H-covered Si(001)-2×1, reaction CH3(g) + H* → CH4(g) (abstraction by a radical) at a surface Si atom, 2.36 nm² cell / HSE06-D3(BJ)//r²SCAN+rVV10 with a CCSD(T) cluster correction (remark: r2SCAN+rVV10 missed its lab check on barriers) / activation barrier (from the adsorbed state) 0.23 eV / transition-state energy (relative to the separated reactants) 0.08 eV / reverse barrier (from the adsorbed products) 1.44 eV / overall barrier (largest rise from any state to a later one, desorption included) 0.23 eV